DFT results

At the r²SCAN+rVV10 level, a Mn adatom on Au(111) shows an adatom–surface-atom exchange energy of -0.547 eV.
At the r²SCAN+rVV10 level, a single Rh adatom on W(100) (remark: the slab's magnetism may be an artefact) shows an adatom–surface-atom exchange energy of 0.625 eV.
According to DFT (PBEsol), a single adsorbed molybdenum atom on (111)-oriented platinum strained 1.5% in biaxial tension has an adatom–surface-atom exchange energy of -1.341 eV.
At the r²SCAN+rVV10 level, the W monomer on Cu(111) with a quarter of the first-layer atoms replaced by Sb (remark: the adatom is metastable, as it's lower once it enters or rearranges the surface; functionals disagree on its spin; the added element's arrangement is assumed) shows an adatom–surface-atom exchange energy of -2.518 eV.
According to r²SCAN+rVV10, the Ru monomer on Ta(110) with a quarter of the first-layer atoms replaced by Mg (remark: the adatom is metastable, as it's lower once it enters or rearranges the surface; the added element's arrangement is assumed) has an adatom–surface-atom exchange energy of -1.679 eV.
At the DFT (PBEsol) level, a Mn adatom on Ti(0001) (remark: the program warned about an electronic state; functionals disagree on its spin) shows an adatom–surface-atom exchange energy of -1.113 eV.
According to r²SCAN+rVV10, a single Sb adatom on Al(110) has an adatom–surface-atom exchange energy of 0.766 eV.